Computed values

compound, symmetry, experimental value, theory, result
Na2Nd3Te2Se3, R3m, -, r2SCAN, density 5.47 g/cc; energy relative to the most stable decomposition products 31 meV per atom; N(EF) 0.16 per eV per atom
TlInAl2As4, I-4, -, r2SCAN+rVV10, density 5.46 g/cc; energy relative to the most stable decomposition products 32 meV per atom; atomization energy per atom 3.46 eV per atom
AlCuOTe, "P4/nmm, no. 129", -, r2SCAN+rVV10, density 6.24 g/cc; energy relative to the most stable decomposition products 446 meV per atom; atomization energy per atom 4.41 eV per atom; N(EF) 0.24 per eV per atom
AsGe2Si3, "R-3m, no. 166", -, r2SCAN+D4, density 3.86 g/cc; energy relative to the most stable decomposition products 39 meV per atom
S8SeTa3, "P2_1/m, no. 11", -, r2SCAN+D3, density 6.64 g/cc; energy relative to the most stable decomposition products 46 meV per atom; N(EF) 0.22 per eV per atom
zirconium mononitride, "P6_3/mmc, no. 194", "ZrN (B1, Fm-3m): density = 7.3 g/cm³ (X-ray); ZrN (Fm-3m): cohesive energy = 335 kcal/mol, or 7.26 eV per atom", r2SCAN, density 7.23 g/cc; energy relative to the most stable decomposition products -92 meV per atom; atomization energy per atom 7.18 eV per atom; N(EF) 0.10 per eV per atom
BeSnP2, I-42d, -, r2SCAN, density 3.96 g/cc; energy relative to the most stable decomposition products 5 meV per atom; atomization energy per atom 3.75 eV per atom
O6Pt2V, "I4/m, no. 87", -, r2SCAN+U, density 7.60 g/cc; energy relative to the most stable decomposition products 64 meV per atom
MgHgSn, F-43m, -, r2SCAN+rVV10, density 7.37 g/cc; energy relative to the most stable decomposition products 136 meV per atom; atomization energy per atom 2.03 eV per atom; N(EF) 0.22 per eV per atom
lithium superoxide, "P-42_1m, no. 113", -, r2SCAN, density 2.63 g/cc; energy relative to the most stable decomposition products 98 meV per atom; atomization energy per atom 3.35 eV per atom; N(EF) 0.35 per eV per atom
O5VY2, "Pnma, no. 62", -, r2SCAN, density 4.85 g/cc; energy relative to the most stable decomposition products -5 meV per atom; atomization energy per atom 6.87 eV per atom
BiHf4N2, "R-3m, no. 166", -, HSE06+D3, density 13.95 g/cc; energy relative to the most stable decomposition products 186 meV per atom
BeMg2Rh3, "Cmmm, no. 65", -, r2SCAN, density 7.58 g/cc; atomization energy per atom 4.38 eV per atom; N(EF) 0.554 per eV per atom
BeP4Si2Zn, "I-4, no. 82", -, r2SCAN, density 2.97 g/cc; energy relative to the most stable decomposition products 10 meV per atom; atomization energy per atom 3.94 eV per atom
Cs4Ge3Si, "P-43n, no. 218", -, r2SCAN, density 3.99 g/cc; energy relative to the most stable decomposition products 0 meV per atom; atomization energy per atom 2.66 eV per atom
CdSiTe4Tl2, "I-42m, no. 121", "density = 7.075 g/cm³ (tetragonal, X-ray density)", r2SCAN, density 6.72 g/cc; energy relative to the most stable decomposition products -7 meV per atom; atomization energy per atom 2.74 eV per atom
M'-erbium orthotantalate, -, -, r2SCAN, density 9.53 g/cc; energy relative to the most stable decomposition products -69 meV per atom
Cu2K2SSe, "P-6m2, no. 187", -, r2SCAN+rVV10, density 3.92 g/cc; energy relative to the most stable decomposition products 29 meV per atom; atomization energy per atom 3.46 eV per atom
Na4O5Te, "I4, no. 79", -, r2SCAN, density 3.94 g/cc; atomization energy per atom 3.74 eV per atom
BeGeAs2, Pmc21, -, r2SCAN, density 4.86 g/cc; energy relative to the most stable decomposition products 15 meV per atom; atomization energy per atom 3.58 eV per atom
Ca7MgPd, "F-43m, no. 216", -, r2SCAN, density 2.01 g/cc; energy relative to the most stable decomposition products 69 meV per atom; atomization energy per atom 2.41 eV per atom; N(EF) 0.82 per eV per atom
BeSiP2, I-42d, -, r2SCAN+rVV10, density 2.48 g/cc; energy relative to the most stable decomposition products -153 meV per atom; atomization energy per atom 4.40 eV per atom
RuSc2Si, "Fm-3m, no. 225", -, r2SCAN, density 5.41 g/cc; energy relative to the most stable decomposition products 179 meV per atom; atomization energy per atom 5.38 eV per atom; N(EF) 0.43 per eV per atom
hexagonal diamond Si, P63/mmc, "Si (Fd-3m): cohesive energy = 450 kJ/mol (heat of vaporisation); Si (diamond, Fd-3m): density = 2.329 g/cm³ (300 K)", r2SCAN, density 2.31 g/cc; energy relative to the most stable decomposition products 13 meV per atom; atomization energy per atom 4.65 eV per atom